First-principles data

Calculations on C8H10 (space group P21/c) (at 1 GPa) with LDA yield a computed E_g (direct) of 4.183 eV.

With GW (G0W0 from HSE06), we obtain for CaAg2S2 (space group P-3m1) (5 GPa) a computed E_g (direct) of 2.210 eV and a 50th-percentile optical transition energy of 6.817 eV.